Relaxed structures from a DFT study of atomic Ir adsorbed on Ir(111) precovered with 5.8 N per nm²

They can include metastable forms and reference structures, such as a clean host or a free molecule. Learned potentials proposed many of the starting structures, and made any amorphous part.

A slab (Ir97N6), relaxed in rev-vdW-DF2 with the first 64 atoms held:
103
Lattice="10.9144 0 0 -5.4572 9.4522 0 0 0 27.5" pbc="T T F"
Ir 1.364 0.788 6
Ir 4.093 0.788 6
Ir 6.822 0.788 6
Ir 9.55 0.788 6
Ir 0 3.151 6
Ir 2.729 3.151 6
Ir 5.457 3.151 6
Ir 8.186 3.151 6
Ir -1.364 5.514 6
Ir 1.364 5.514 6
Ir 4.093 5.514 6
Ir 6.822 5.514 6
Ir -2.729 7.877 6
Ir 0 7.877 6
Ir 2.729 7.877 6
Ir 5.457 7.877 6
Ir 0 0 8.228
Ir 2.729 0 8.228
Ir 5.457 0 8.228
Ir 8.186 0 8.228
Ir -1.364 2.363 8.228
Ir 1.364 2.363 8.228
Ir 4.093 2.363 8.228
Ir 6.822 2.363 8.228
Ir -2.729 4.726 8.228
Ir 0 4.726 8.228
Ir 2.729 4.726 8.228
Ir 5.457 4.726 8.228
Ir -4.093 7.089 8.228
Ir -1.364 7.089 8.228
Ir 1.364 7.089 8.228
Ir 4.093 7.089 8.228
Ir 0 1.575 10.456
Ir 2.729 1.575 10.456
Ir 5.457 1.575 10.456
Ir 8.186 1.575 10.456
Ir -1.364 3.938 10.456
Ir 1.364 3.938 10.456
Ir 4.093 3.938 10.456
Ir 6.822 3.938 10.456
Ir -2.729 6.301 10.456
Ir 0 6.301 10.456
Ir 2.729 6.301 10.456
Ir 5.457 6.301 10.456
Ir -4.093 8.665 10.456
Ir -1.364 8.665 10.456
Ir 1.364 8.665 10.456
Ir 4.093 8.665 10.456
Ir 1.364 0.788 12.684
Ir 4.093 0.788 12.684
Ir 6.822 0.788 12.684
Ir 9.55 0.788 12.684
Ir 0 3.151 12.684
Ir 2.729 3.151 12.684
Ir 5.457 3.151 12.684
Ir 8.186 3.151 12.684
Ir -1.364 5.514 12.684
Ir 1.364 5.514 12.684
Ir 4.093 5.514 12.684
Ir 6.822 5.514 12.684
Ir -2.729 7.877 12.684
Ir 0 7.877 12.684
Ir 2.729 7.877 12.684
Ir 5.457 7.877 12.684
Ir 5.464 4.724 14.84
Ir 1.373 7.088 14.845
Ir 4.096 2.345 14.935
Ir -1.368 2.37 14.868
Ir 1.375 2.36 14.851
Ir 6.829 2.362 14.92
Ir -2.727 4.728 14.852
Ir 0.022 4.723 14.935
Ir 2.728 4.722 14.924
Ir -4.084 7.089 14.928
Ir -1.341 7.086 14.915
Ir 4.094 7.092 14.915
Ir -5.451 9.444 14.871
Ir -2.718 9.445 14.9
Ir 0.008 9.439 14.856
Ir 2.734 9.419 14.942
Ir -0.062 1.623 16.994
Ir 5.493 1.573 17.131
Ir 8.223 1.559 17.053
Ir -1.312 3.907 17.148
Ir 4.117 3.93 17.138
Ir 2.767 6.282 17.136
Ir 5.449 6.29 17.134
Ir 2.782 1.626 17.185
Ir 6.861 3.886 17.236
Ir -2.658 6.329 17.16
Ir 0.039 6.254 17.15
Ir -4.068 8.547 17.223
Ir -1.408 8.654 17.155
Ir 1.375 3.87 17.261
Ir 1.442 8.683 17.257
Ir 4.171 8.7 17.262
N 5.377 0.037 18.307
N -2.589 4.78 18.315
N 5.41 4.766 18.323
N 1.399 6.976 18.316
N 1.873 2.629 18.702
N 5.472 8.891 18.712
Ir 1.162 0.904 19.129

A slab (Ir97N6), relaxed in rev-vdW-DF2 with the first 64 atoms held:
103
Lattice="10.9144 0 0 -5.4572 9.4522 0 0 0 27.5" pbc="T T F"
Ir 1.364 0.788 6
Ir 4.093 0.788 6
Ir 6.822 0.788 6
Ir 9.55 0.788 6
Ir 0 3.151 6
Ir 2.729 3.151 6
Ir 5.457 3.151 6
Ir 8.186 3.151 6
Ir -1.364 5.514 6
Ir 1.364 5.514 6
Ir 4.093 5.514 6
Ir 6.822 5.514 6
Ir -2.729 7.877 6
Ir 0 7.877 6
Ir 2.729 7.877 6
Ir 5.457 7.877 6
Ir 0 0 8.228
Ir 2.729 0 8.228
Ir 5.457 0 8.228
Ir 8.186 0 8.228
Ir -1.364 2.363 8.228
Ir 1.364 2.363 8.228
Ir 4.093 2.363 8.228
Ir 6.822 2.363 8.228
Ir -2.729 4.726 8.228
Ir 0 4.726 8.228
Ir 2.729 4.726 8.228
Ir 5.457 4.726 8.228
Ir -4.093 7.089 8.228
Ir -1.364 7.089 8.228
Ir 1.364 7.089 8.228
Ir 4.093 7.089 8.228
Ir 0 1.575 10.456
Ir 2.729 1.575 10.456
Ir 5.457 1.575 10.456
Ir 8.186 1.575 10.456
Ir -1.364 3.938 10.456
Ir 1.364 3.938 10.456
Ir 4.093 3.938 10.456
Ir 6.822 3.938 10.456
Ir -2.729 6.301 10.456
Ir 0 6.301 10.456
Ir 2.729 6.301 10.456
Ir 5.457 6.301 10.456
Ir -4.093 8.665 10.456
Ir -1.364 8.665 10.456
Ir 1.364 8.665 10.456
Ir 4.093 8.665 10.456
Ir 1.364 0.788 12.684
Ir 4.093 0.788 12.684
Ir 6.822 0.788 12.684
Ir 9.55 0.788 12.684
Ir 0 3.151 12.684
Ir 2.729 3.151 12.684
Ir 5.457 3.151 12.684
Ir 8.186 3.151 12.684
Ir -1.364 5.514 12.684
Ir 1.364 5.514 12.684
Ir 4.093 5.514 12.684
Ir 6.822 5.514 12.684
Ir -2.729 7.877 12.684
Ir 0 7.877 12.684
Ir 2.729 7.877 12.684
Ir 5.457 7.877 12.684
Ir 1.378 7.081 14.832
Ir 1.371 2.361 14.864
Ir 4.099 2.358 14.924
Ir 6.829 2.367 14.869
Ir 9.541 2.369 14.875
Ir 0.028 4.722 14.933
Ir 2.726 4.72 14.917
Ir 5.464 4.722 14.855
Ir 8.186 4.718 14.869
Ir -4.085 7.087 14.924
Ir -1.347 7.081 14.905
Ir 4.097 7.094 14.917
Ir -5.452 9.448 14.864
Ir 0.016 9.441 14.905
Ir 2.746 9.43 14.933
Ir -2.726 9.45 14.877
Ir -0.068 1.614 17
Ir 8.235 1.508 17.147
Ir -1.282 3.929 17.147
Ir 4.103 3.947 17.136
Ir 2.77 6.278 17.133
Ir 5.455 6.288 17.136
Ir -1.39 8.68 17.072
Ir 5.468 1.486 17.16
Ir 2.852 1.605 17.212
Ir -2.646 6.337 17.161
Ir 0.026 6.274 17.15
Ir -4.058 8.543 17.212
Ir 1.401 8.656 17.15
Ir 1.388 3.845 17.259
Ir 6.869 3.911 17.282
Ir 4.185 8.691 17.259
N 6.852 2.147 18.332
N -2.526 4.808 18.332
N 5.35 4.788 18.349
N 1.408 7.064 18.271
N 1.897 2.614 18.695
N 5.506 8.865 18.695
Ir 1.187 0.89 19.123

A slab (Ir96N6), relaxed in rev-vdW-DF2 with the first 64 atoms held:
102
Lattice="10.9144 0 0 -5.4572 9.4522 0 0 0 27.5" pbc="T T F"
Ir 1.364 0.788 6
Ir 4.093 0.788 6
Ir 6.822 0.788 6
Ir 9.55 0.788 6
Ir 0 3.151 6
Ir 2.729 3.151 6
Ir 5.457 3.151 6
Ir 8.186 3.151 6
Ir -1.364 5.514 6
Ir 1.364 5.514 6
Ir 4.093 5.514 6
Ir 6.822 5.514 6
Ir -2.729 7.877 6
Ir 0 7.877 6
Ir 2.729 7.877 6
Ir 5.457 7.877 6
Ir 0 0 8.228
Ir 2.729 0 8.228
Ir 5.457 0 8.228
Ir 8.186 0 8.228
Ir -1.364 2.363 8.228
Ir 1.364 2.363 8.228
Ir 4.093 2.363 8.228
Ir 6.822 2.363 8.228
Ir -2.729 4.726 8.228
Ir 0 4.726 8.228
Ir 2.729 4.726 8.228
Ir 5.457 4.726 8.228
Ir -4.093 7.089 8.228
Ir -1.364 7.089 8.228
Ir 1.364 7.089 8.228
Ir 4.093 7.089 8.228
Ir 0 1.575 10.456
Ir 2.729 1.575 10.456
Ir 5.457 1.575 10.456
Ir 8.186 1.575 10.456
Ir -1.364 3.938 10.456
Ir 1.364 3.938 10.456
Ir 4.093 3.938 10.456
Ir 6.822 3.938 10.456
Ir -2.729 6.301 10.456
Ir 0 6.301 10.456
Ir 2.729 6.301 10.456
Ir 5.457 6.301 10.456
Ir -4.093 8.665 10.456
Ir -1.364 8.665 10.456
Ir 1.364 8.665 10.456
Ir 4.093 8.665 10.456
Ir 1.364 0.788 12.684
Ir 4.093 0.788 12.684
Ir 6.822 0.788 12.684
Ir 9.55 0.788 12.684
Ir 0 3.151 12.684
Ir 2.729 3.151 12.684
Ir 5.457 3.151 12.684
Ir 8.186 3.151 12.684
Ir -1.364 5.514 12.684
Ir 1.364 5.514 12.684
Ir 4.093 5.514 12.684
Ir 6.822 5.514 12.684
Ir -2.729 7.877 12.684
Ir 0 7.877 12.684
Ir 2.729 7.877 12.684
Ir 5.457 7.877 12.684
Ir 1.367 2.355 14.843
Ir 5.464 4.726 14.84
Ir 1.364 7.091 14.839
Ir 0.009 0 14.858
Ir 2.724 0.002 14.911
Ir -1.353 2.361 14.918
Ir 4.103 2.362 14.914
Ir 6.827 2.37 14.93
Ir -2.729 4.729 14.852
Ir 0.002 4.719 14.911
Ir 2.734 4.723 14.912
Ir -1.35 7.092 14.913
Ir 4.095 7.09 14.907
Ir 6.826 7.077 14.914
Ir 0.001 9.445 14.852
Ir 2.725 9.443 14.925
Ir 2.761 1.592 17.141
Ir 5.463 1.58 17.141
Ir 8.206 1.566 17.066
Ir -1.339 3.93 17.142
Ir 1.381 3.942 17.142
Ir 4.1 3.932 17.145
Ir 0.021 6.266 17.141
Ir 2.748 6.288 17.137
Ir 5.444 6.299 17.142
Ir 4.096 8.635 17.141
Ir -2.676 6.346 17.164
Ir -4.058 8.594 17.17
Ir -1.422 8.664 17.165
Ir -0.028 1.581 17.258
Ir 6.843 3.885 17.255
Ir 1.411 8.691 17.259
N 5.358 0.046 18.323
N 1.462 2.402 18.323
N -2.618 4.785 18.326
N 5.391 4.775 18.329
N 1.372 6.985 18.321
N 5.471 9.329 18.322
